DFT results

Si<sub>3</sub>C<sub>2</sub>S<sub>2</sub> [No. 137] / Boltzmann equation in r2SCAN+D4 / proportion of κ<sub>L</sub> due to wave-like phonon tunnelling at 300 K (Boltzmann equation, r2SCAN) 0.00 % / mean κ<sub>lat</sub> at T = 300 K obtained by solving the phonon Boltzmann equation with r2SCAN force constants 107.14 W/mK / mean fractional phonon linewidth ⟨Γ/ω⟩ at T = 300 K from vdW-corrected r²SCAN 0.3 % / lattice thermal conductivity along the least conductive direction at 300 K (dispersion-corrected r2SCAN) 4.10 W/mK / lattice thermal conductivity anisotropy ratio κ<sub>max</sub>/κ<sub>min</sub> at 300 K (BTE, r2SCAN) 38.74
Sc<sub>2</sub>SeS<sub>2</sub> [No. 71] / Boltzmann equation in r2SCAN / proportion of κ<sub>L</sub> due to wave-like phonon tunnelling at 300 K (Boltzmann equation, r2SCAN) 1.46 % / lattice thermal conductivity anisotropy ratio κ<sub>max</sub>/κ<sub>min</sub> at 300 K (BTE, r2SCAN) 1.68 / minimum over directions of the lattice thermal conductivity κ<sub>l</sub> at 300 K from r2SCAN Boltzmann transport 7.47 W/mK / mean fractional phonon linewidth at T = 300 K from r²SCAN Boltzmann transport calculations 1.35 % / mean phonon thermal conductivity at 300 K calculated with the r2SCAN functional 9.9 W/mK
Sr<sub>3</sub>Eu<sub>3</sub>Mg<sub>2</sub>Si<sub>4</sub>O<sub>16</sub> [No. 13], temperature: 300 / Boltzmann equation in r2SCAN / proportion of κ<sub>L</sub> due to wave-like phonon tunnelling at 300 K (Boltzmann equation, r2SCAN) 47.71 %
Cu<sub>3</sub>VSeS<sub>3</sub> [No. 31] / Boltzmann equation in r2SCAN+rVV10 / proportion of κ<sub>L</sub> due to wave-like phonon tunnelling at 300 K (Boltzmann equation, r2SCAN) 3.05 % / lattice thermal conductivity anisotropy ratio κ<sub>max</sub>/κ<sub>min</sub> at 300 K (BTE, r2SCAN) 1.33 / minimum over directions of the lattice thermal conductivity κ<sub>l</sub> at 300 K from r2SCAN Boltzmann transport 2.91 W/mK / mean fractional phonon linewidth at T = 300 K from r²SCAN Boltzmann transport calculations 2.33 % / mean κ<sub>lat</sub> at T = 300 K obtained by solving the phonon Boltzmann equation with r2SCAN force constants 3.27 W/mK / average lattice thermal conductivity at 300 K for a grain size of 50 nm (r2SCAN+rVV10) 1.4 W/mK
ZnPtF<sub>6</sub> [No. 148] / Boltzmann equation in r2SCAN / proportion of κ<sub>L</sub> due to wave-like phonon tunnelling at 300 K (Boltzmann equation, r2SCAN) 4.44 % / lattice thermal conductivity anisotropy ratio κ<sub>max</sub>/κ<sub>min</sub> at 300 K (BTE, r2SCAN) 1.43 / minimum over directions of the lattice thermal conductivity κ<sub>l</sub> at 300 K from r2SCAN Boltzmann transport 5.99 W/mK / mean fractional phonon linewidth at T = 300 K from r²SCAN Boltzmann transport calculations 2.74 % / mean phonon thermal conductivity at 300 K calculated with the r2SCAN functional 6.9 W/mK
LaCuO<sub>2</sub> [No. 62] / Boltzmann equation in r2SCAN / proportion of κ<sub>L</sub> due to wave-like phonon tunnelling at 300 K (Boltzmann equation, r2SCAN) 4.89 % / lattice thermal conductivity anisotropy ratio κ<sub>max</sub>/κ<sub>min</sub> at 300 K (BTE, r2SCAN) 1.76 / minimum over directions of the lattice thermal conductivity κ<sub>l</sub> at 300 K from r2SCAN Boltzmann transport 3.16 W/mK / mean fractional phonon linewidth at T = 300 K from r²SCAN Boltzmann transport calculations 2.36 % / mean phonon thermal conductivity at 300 K calculated with the r2SCAN functional 4.4 W/mK
In<sub>2</sub>SiO<sub>5</sub> [No. 58] / Boltzmann equation in r2SCAN / proportion of κ<sub>L</sub> due to wave-like phonon tunnelling at 300 K (Boltzmann equation, r2SCAN) 4.40 % / lattice thermal conductivity anisotropy ratio κ<sub>max</sub>/κ<sub>min</sub> at 300 K (BTE, r2SCAN) 1.59 / κ<sub>lat</sub> along the lowest-conductivity axis (T = 300 K, r²SCAN) 4.60 W/mK / mean fractional phonon linewidth at T = 300 K from r²SCAN Boltzmann transport calculations 1.62 % / mean κ<sub>lat</sub> at T = 300 K obtained by solving the phonon Boltzmann equation with r2SCAN force constants 6.36 W/mK
Ag<sub>2</sub>ZnSnS<sub>4</sub> [No. 121] / Boltzmann equation in r2SCAN / proportion of κ<sub>L</sub> due to wave-like phonon tunnelling at 300 K (Boltzmann equation, r2SCAN) 9.48 % / lattice thermal conductivity anisotropy ratio κ<sub>max</sub>/κ<sub>min</sub> at 300 K (BTE, r2SCAN) 1.87 / minimum over directions of the lattice thermal conductivity κ<sub>l</sub> at 300 K from r2SCAN Boltzmann transport 0.84 W/mK / mean fractional phonon linewidth at T = 300 K from r²SCAN Boltzmann transport calculations 4.04 % / mean κ<sub>lat</sub> at T = 300 K obtained by solving the phonon Boltzmann equation with r2SCAN force constants 1.33 W/mK
Cs<sub>4</sub>Mg<sub>3</sub>Br<sub>4</sub>Cl<sub>6</sub> [No. 139] / Boltzmann equation in r2SCAN / proportion of κ<sub>L</sub> due to wave-like phonon tunnelling at 300 K (Boltzmann equation, r2SCAN) 19.82 % / lattice thermal conductivity anisotropy ratio κ<sub>max</sub>/κ<sub>min</sub> at 300 K (BTE, r2SCAN) 2.87 / minimum over directions of the lattice thermal conductivity κ<sub>l</sub> at 300 K from r2SCAN Boltzmann transport 0.51 W/mK / mean fractional phonon linewidth at T = 300 K from r²SCAN Boltzmann transport calculations 6.20 % / mean phonon thermal conductivity at 300 K calculated with the r2SCAN functional 1.13 W/mK
Pt<sub>16</sub>Sn<sub>16</sub>S<sub>15</sub> [No. 146] / Boltzmann equation in r2SCAN / proportion of κ<sub>L</sub> due to wave-like phonon tunnelling at 300 K (Boltzmann equation, r2SCAN) 2.68 % / lattice thermal conductivity anisotropy ratio κ<sub>max</sub>/κ<sub>min</sub> at 300 K (BTE, r2SCAN) 1.27 / minimum over directions of the lattice thermal conductivity κ<sub>l</sub> at 300 K from r2SCAN Boltzmann transport 5.02 W/mK / mean fractional phonon linewidth ⟨Γ/ω⟩ at T = 300 K from r²SCAN 0.5 % / mean phonon thermal conductivity at 300 K calculated with the r2SCAN functional 5.47 W/mK
TlNbSe<sub>3</sub> [No. 36] / Boltzmann equation in r2SCAN+rVV10 / proportion of κ<sub>L</sub> due to wave-like phonon tunnelling at 300 K (Boltzmann equation, r2SCAN) 14.00 % / lattice thermal conductivity anisotropy ratio κ<sub>max</sub>/κ<sub>min</sub> at 300 K (BTE, r2SCAN) 6.28 / minimum over directions of the lattice thermal conductivity κ<sub>l</sub> at 300 K from r2SCAN Boltzmann transport 0.39 W/mK / mean fractional phonon linewidth at T = 300 K from r²SCAN Boltzmann transport calculations 5.70 % / mean κ<sub>lat</sub> at T = 300 K obtained by solving the phonon Boltzmann equation with r2SCAN force constants 1.16 W/mK
AgGaSnSiP<sub>4</sub> [No. 112] / Boltzmann equation in r2SCAN / proportion of κ<sub>L</sub> due to wave-like phonon tunnelling at 300 K (Boltzmann equation, r2SCAN) 0.58 % / lattice thermal conductivity anisotropy ratio κ<sub>max</sub>/κ<sub>min</sub> at 300 K (BTE, r2SCAN) 1.17 / minimum over directions of the lattice thermal conductivity κ<sub>l</sub> at 300 K from r2SCAN Boltzmann transport 13.15 W/mK / mean fractional phonon linewidth at T = 300 K from r²SCAN Boltzmann transport calculations 0.82 % / mean κ<sub>lat</sub> at T = 300 K obtained by solving the phonon Boltzmann equation with r2SCAN force constants 14.60 W/mK / average lattice thermal conductivity at 300 K for a grain size of 50 nm (r2SCAN) 3.2 W/mK
SiTe [No. 36] / Boltzmann equation in r2SCAN+D4 / proportion of κ<sub>L</sub> due to wave-like phonon tunnelling at 300 K (Boltzmann equation, r2SCAN) 0.24 % / mean phonon thermal conductivity κ<sub>ph</sub> at 300 K calculated using r2SCAN with van der Waals corrections 9.7 W/mK / mean fractional phonon linewidth at T = 300 K from r²SCAN Boltzmann transport calculations 0.79 % / minimum over directions of the lattice thermal conductivity κ<sub>l</sub> at 300 K from r2SCAN Boltzmann transport 1.34 W/mK / lattice thermal conductivity anisotropy ratio κ<sub>max</sub>/κ<sub>min</sub> at 300 K (BTE, r2SCAN) 10.59
CsMgH<sub>3</sub> [No. 194] / Boltzmann equation in r2SCAN / proportion of κ<sub>L</sub> due to wave-like phonon tunnelling at 300 K (Boltzmann equation, r2SCAN) 7.00 % / maximum-to-minimum directional phonon thermal conductivity ratio at 300 K from the r²SCAN functional 1.2 / κ<sub>lat</sub> along the lowest-conductivity axis (T = 300 K, r²SCAN) 2.65 W/mK / mean fractional phonon linewidth ⟨Γ/ω⟩ at T = 300 K from r²SCAN 2.7 % / mean κ<sub>lat</sub> at T = 300 K obtained by solving the phonon Boltzmann equation with r2SCAN force constants 2.99 W/mK
NaAgIn2Se4 [P2/m] / Boltzmann equation in r2SCAN+rVV10 / proportion of κ<sub>L</sub> due to wave-like phonon tunnelling at 300 K (Boltzmann equation, r2SCAN) 36.74 % / lattice thermal conductivity anisotropy ratio κ<sub>max</sub>/κ<sub>min</sub> at 300 K (BTE, r2SCAN) 1.65 / minimum over directions of the lattice thermal conductivity κ<sub>l</sub> at 300 K from r2SCAN Boltzmann transport 0.66 W/mK / mean fractional phonon linewidth at T = 300 K from r²SCAN Boltzmann transport calculations 7.61 % / mean κ<sub>lat</sub> at T = 300 K obtained by solving the phonon Boltzmann equation with r2SCAN force constants 0.88 W/mK
sillimanite (Al<sub>2</sub>SiO<sub>5</sub>) [No. 62] / Boltzmann equation in r2SCAN / proportion of κ<sub>L</sub> due to wave-like phonon tunnelling at 300 K (Boltzmann equation, r2SCAN) 4.18 % / lattice thermal conductivity anisotropy ratio κ<sub>max</sub>/κ<sub>min</sub> at 300 K (BTE, r2SCAN) 2.18 / minimum over directions of the lattice thermal conductivity κ<sub>l</sub> at 300 K from r2SCAN Boltzmann transport 13.64 W/mK / mean fractional phonon linewidth ⟨Γ/ω⟩ at T = 300 K from r²SCAN 0.8 % / mean κ<sub>lat</sub> at T = 300 K obtained by solving the phonon Boltzmann equation with r2SCAN force constants 19.23 W/mK [lab value: thermal conductivity 9.1 W/(m K) (sillimanite, 293 K)]
Li<sub>2</sub>CuVS<sub>4</sub> [No. 121] / Boltzmann equation in r2SCAN / proportion of κ<sub>L</sub> due to wave-like phonon tunnelling at 300 K (Boltzmann equation, r2SCAN) 3.26 % / maximum-to-minimum directional phonon thermal conductivity ratio at 300 K from the r²SCAN functional 1.7 / κ<sub>lat</sub> along the lowest-conductivity axis (T = 300 K, r²SCAN) 3.33 W/mK / mean fractional phonon linewidth ⟨Γ/ω⟩ at T = 300 K from r²SCAN 2.8 % / mean κ<sub>lat</sub> at T = 300 K obtained by solving the phonon Boltzmann equation with r2SCAN force constants 4.85 W/mK
Cs<sub>4</sub>Zn<sub>2</sub>SnGeTe<sub>8</sub> [No. 22] / Boltzmann equation in r2SCAN+rVV10 / proportion of κ<sub>L</sub> due to wave-like phonon tunnelling at 300 K (Boltzmann equation, r2SCAN) 25.69 % / lattice thermal conductivity anisotropy ratio κ<sub>max</sub>/κ<sub>min</sub> at 300 K (BTE, r2SCAN) 2.45 / minimum over directions of the lattice thermal conductivity κ<sub>l</sub> at 300 K from r2SCAN Boltzmann transport 0.29 W/mK / mean fractional phonon linewidth at T = 300 K from r²SCAN Boltzmann transport calculations 4.10 % / mean phonon thermal conductivity κ<sub>ph</sub> at 300 K calculated using r2SCAN with van der Waals corrections 0.43 W/mK
Li<sub>3</sub>Be<sub>3</sub>As<sub>2</sub>P [No. 129] / Boltzmann equation in r2SCAN / proportion of κ<sub>L</sub> due to wave-like phonon tunnelling at 300 K (Boltzmann equation, r2SCAN) 5.41 % / maximum-to-minimum directional phonon thermal conductivity ratio at 300 K from the r²SCAN functional 3.2 / κ<sub>lat</sub> along the lowest-conductivity axis (T = 300 K, r²SCAN) 2.65 W/mK / mean fractional phonon linewidth ⟨Γ/ω⟩ at T = 300 K from r²SCAN 2.7 % / mean κ<sub>lat</sub> at T = 300 K obtained by solving the phonon Boltzmann equation with r2SCAN force constants 6.59 W/mK
LiMoO2 [F-43m] / Boltzmann equation in r2SCAN / proportion of κ<sub>L</sub> due to wave-like phonon tunnelling at 300 K (Boltzmann equation, r2SCAN) 3.13 % / lattice thermal conductivity anisotropy ratio κ<sub>max</sub>/κ<sub>min</sub> at 300 K (BTE, r2SCAN) 1.00 / minimum over directions of the lattice thermal conductivity κ<sub>l</sub> at 300 K from r2SCAN Boltzmann transport 12.35 W/mK / mean fractional phonon linewidth at T = 300 K from r²SCAN Boltzmann transport calculations 1.86 % / mean κ<sub>lat</sub> at T = 300 K obtained by solving the phonon Boltzmann equation with r2SCAN force constants 12.35 W/mK
defect chalcopyrite CdGa2Te4 [I-4] / Boltzmann equation in r2SCAN+rVV10 / proportion of κ<sub>L</sub> due to wave-like phonon tunnelling at 300 K (Boltzmann equation, r2SCAN) 1.17 % / lattice thermal conductivity anisotropy ratio κ<sub>max</sub>/κ<sub>min</sub> at 300 K (BTE, r2SCAN) 1.16 / minimum over directions of the lattice thermal conductivity κ<sub>l</sub> at 300 K from r2SCAN Boltzmann transport 3.32 W/mK / mean fractional phonon linewidth at T = 300 K from r²SCAN Boltzmann transport calculations 1.01 % / mean phonon thermal conductivity κ<sub>ph</sub> at 300 K calculated using r2SCAN with van der Waals corrections 3.49 W/mK
HfS<sub>3</sub> [No. 11] / Boltzmann equation in r2SCAN+rVV10 / proportion of κ<sub>L</sub> due to wave-like phonon tunnelling at 300 K (Boltzmann equation, r2SCAN) 0.76 % / lattice thermal conductivity anisotropy ratio κ<sub>max</sub>/κ<sub>min</sub> at 300 K (BTE, r2SCAN) 15.06 / lattice thermal conductivity along the least conductive direction at 300 K (dispersion-corrected r2SCAN) 1.62 W/mK / mean fractional phonon linewidth ⟨Γ/ω⟩ at T = 300 K from vdW-corrected r²SCAN 1.3 % / mean κ<sub>lat</sub> at T = 300 K obtained by solving the phonon Boltzmann equation with r2SCAN force constants 12.37 W/mK
CaAl<sub>2</sub>Si<sub>2</sub>O<sub>8</sub> [No. 165] / Boltzmann equation in r2SCAN / proportion of κ<sub>L</sub> due to wave-like phonon tunnelling at 300 K (Boltzmann equation, r2SCAN) 4.35 % / lattice thermal conductivity anisotropy ratio κ<sub>max</sub>/κ<sub>min</sub> at 300 K (BTE, r2SCAN) 1.72 / minimum over directions of the lattice thermal conductivity κ<sub>l</sub> at 300 K from r2SCAN Boltzmann transport 6.37 W/mK / mean fractional phonon linewidth ⟨Γ/ω⟩ at T = 300 K from r²SCAN 1.0 % / mean κ<sub>lat</sub> at T = 300 K obtained by solving the phonon Boltzmann equation with r2SCAN force constants 9.45 W/mK [lab value: CaAl2Si2O8 (anorthite, P-1): thermal conductivity 1.68 W/(m K) (average over directions)]
PtSnO<sub>4</sub> [No. 31] / Boltzmann equation in r2SCAN / proportion of κ<sub>L</sub> due to wave-like phonon tunnelling at 300 K (Boltzmann equation, r2SCAN) 1.00 % / maximum-to-minimum directional phonon thermal conductivity ratio at 300 K from the r²SCAN functional 2.1 / κ<sub>lat</sub> along the lowest-conductivity axis (T = 300 K, r²SCAN) 24.43 W/mK / mean fractional phonon linewidth ⟨Γ/ω⟩ at T = 300 K from r²SCAN 0.5 % / mean κ<sub>lat</sub> at T = 300 K obtained by solving the phonon Boltzmann equation with r2SCAN force constants 34.41 W/mK
PbSnGeTe3 [Cm] / Boltzmann equation in r2SCAN+rVV10 / proportion of κ<sub>L</sub> due to wave-like phonon tunnelling at 300 K (Boltzmann equation, r2SCAN) 18.83 % / lattice thermal conductivity anisotropy ratio κ<sub>max</sub>/κ<sub>min</sub> at 300 K (BTE, r2SCAN) 1.49 / minimum over directions of the lattice thermal conductivity κ<sub>l</sub> at 300 K from r2SCAN Boltzmann transport 0.74 W/mK / mean fractional phonon linewidth at T = 300 K from r²SCAN Boltzmann transport calculations 4.07 % / mean κ<sub>lat</sub> at T = 300 K obtained by solving the phonon Boltzmann equation with r2SCAN force constants 0.91 W/mK
Cu<sub>3</sub>Au<sub>3</sub>Ta<sub>2</sub>Se<sub>8</sub> [No. 160] / Boltzmann equation in r2SCAN / proportion of κ<sub>L</sub> due to wave-like phonon tunnelling at 300 K (Boltzmann equation, r2SCAN) 13.78 % / lattice thermal conductivity anisotropy ratio κ<sub>max</sub>/κ<sub>min</sub> at 300 K (BTE, r2SCAN) 2.04 / minimum over directions of the lattice thermal conductivity κ<sub>l</sub> at 300 K from r2SCAN Boltzmann transport 0.33 W/mK / mean fractional phonon linewidth at T = 300 K from r²SCAN Boltzmann transport calculations 4.70 % / mean κ<sub>lat</sub> at T = 300 K obtained by solving the phonon Boltzmann equation with r2SCAN force constants 0.55 W/mK
TlCuHfTe<sub>3</sub> [No. 62] / Boltzmann equation in r2SCAN+rVV10 / proportion of κ<sub>L</sub> due to wave-like phonon tunnelling at 300 K (Boltzmann equation, r2SCAN) 27.10 % / lattice thermal conductivity anisotropy ratio κ<sub>max</sub>/κ<sub>min</sub> at 300 K (BTE, r2SCAN) 3.97 / minimum over directions of the lattice thermal conductivity κ<sub>l</sub> at 300 K from r2SCAN Boltzmann transport 0.21 W/mK / mean fractional phonon linewidth at T = 300 K from r²SCAN Boltzmann transport calculations 5.20 % / mean κ<sub>lat</sub> at T = 300 K obtained by solving the phonon Boltzmann equation with r2SCAN force constants 0.46 W/mK
ZnBe<sub>3</sub>Te<sub>4</sub> [No. 215] / Boltzmann equation in r2SCAN / proportion of κ<sub>L</sub> due to wave-like phonon tunnelling at 300 K (Boltzmann equation, r2SCAN) 1.00 % / lattice thermal conductivity anisotropy ratio κ<sub>max</sub>/κ<sub>min</sub> at 300 K (BTE, r2SCAN) 1.00 / minimum over directions of the lattice thermal conductivity κ<sub>l</sub> at 300 K from r2SCAN Boltzmann transport 24.37 W/mK / mean fractional phonon linewidth at T = 300 K from r²SCAN Boltzmann transport calculations 0.50 % / mean phonon thermal conductivity at 300 K calculated with the r2SCAN functional 24.4 W/mK
antifluorite K<sub>2</sub>O [No. 225] / Boltzmann equation in r2SCAN / proportion of κ<sub>L</sub> due to wave-like phonon tunnelling at 300 K (Boltzmann equation, r2SCAN) 7.00 % / lattice thermal conductivity anisotropy ratio κ<sub>max</sub>/κ<sub>min</sub> at 300 K (BTE, r2SCAN) 1.00 / minimum over directions of the lattice thermal conductivity κ<sub>l</sub> at 300 K from r2SCAN Boltzmann transport 3.89 W/mK / mean fractional phonon linewidth at T = 300 K from r²SCAN Boltzmann transport calculations 7.40 % / mean phonon thermal conductivity at 300 K calculated with the r2SCAN functional 3.89 W/mK
MgPtTeO6 [P-31c] / Boltzmann equation in r2SCAN / proportion of κ<sub>L</sub> due to wave-like phonon tunnelling at 300 K (Boltzmann equation, r2SCAN) 1.72 % / lattice thermal conductivity anisotropy ratio κ<sub>max</sub>/κ<sub>min</sub> at 300 K (BTE, r2SCAN) 3.93 / minimum over directions of the lattice thermal conductivity κ<sub>l</sub> at 300 K from r2SCAN Boltzmann transport 5.83 W/mK / mean fractional phonon linewidth at T = 300 K from r²SCAN Boltzmann transport calculations 0.90 % / mean phonon thermal conductivity at 300 K calculated with the r2SCAN functional 17.2 W/mK
La<sub>2</sub>IrO<sub>6</sub> [No. 14] / Boltzmann equation in r2SCAN / proportion of κ<sub>L</sub> due to wave-like phonon tunnelling at 300 K (Boltzmann equation, r2SCAN) 7.18 % / mean fractional phonon linewidth at T = 300 K from r²SCAN Boltzmann transport calculations 2.47 %
MgIn2SnAs4 [I-42m] / Boltzmann equation in r2SCAN+rVV10 / proportion of κ<sub>L</sub> due to wave-like phonon tunnelling at 300 K (Boltzmann equation, r2SCAN) 0.67 % / lattice thermal conductivity anisotropy ratio κ<sub>max</sub>/κ<sub>min</sub> at 300 K (BTE, r2SCAN) 1.01 / minimum over directions of the lattice thermal conductivity κ<sub>l</sub> at 300 K from r2SCAN Boltzmann transport 12.52 W/mK / mean fractional phonon linewidth at T = 300 K from r²SCAN Boltzmann transport calculations 0.86 % / mean phonon thermal conductivity κ<sub>ph</sub> at 300 K calculated using r2SCAN with van der Waals corrections 12.6 W/mK